DFT results

Formula  Symmetry  Case  Functional  Remark  E<sub>f</sub> [eV]
WMoSi<sub>4</sub>  C2/m  neutral Mo-site vacancy, 36-atom cell, from the pure elements  DFT-PBE  doubtful: it includes the strain energy of another functional's geometry  3.63